| crystal | space group | functional | result |
|---|---|---|---|
| mottramite (lead copper vanadate hydroxide) | - | r²SCAN | elastic tensor component C44 27.2 GPa; elastic tensor component C55 28.9 GPa; elastic tensor component C66 38.1 GPa |
| CaInPuCl6 | P-31c | r2SCAN+U | volume 33.0 A^3/atom |
| Y3ScSi2C | Immm | r²SCAN | absorptive part of the interband relative permittivity at 3 eV 9.2; absorptive part of the interband relative permittivity at 5 eV 6.9 |
| InBa2SbSe5 | Cmc21, No. 36 | r2SCAN+rVV10 | electron effective mass along [100] 0.16 m0; conduction-band effective mass along c 0.28 m0; electron effective mass along the b axis 0.52 m0 |
| Mg-Rh-Cu-In compound Mg3Rh2CuIn3 | P-62m, No. 189 | r²SCAN | real dielectric function ε1(633 nm) -12; ε″(633 nm) 14 |
| SrU2S5 | P21/c | r²SCAN | total spin moment (SOC included) 3.78 μB per formula unit |
| KMnH2BP2O9 | P21/c | r2SCAN+U | magnitude of the Mn quadrupole coupling constant 11.2 MHz; frequency of the uppermost Mn NQR line 3.08 MHz; electric field gradient Vzz at B 0.30 ×10²¹ V/m²; boron electric field gradient (EFG) asymmetry parameter 0.97; magnitude of the B quadrupole coupling constant 0.292 MHz; frequency of the uppermost B NQR line 0.167 MHz |
| CrAsO4 (chromic arsenate) | I41md, No. 109 | r2SCAN+U | magnitude of the As quadrupole coupling constant 82.2 MHz; frequency of the uppermost As NQR line 41.1 MHz |